Computed values

(010)-oriented orthorhombic Mg5Rh6Sn surface (Cmmm, #65), t_film = 13.1 Å / PBEsol / surface energy σ 1.8 J/m^2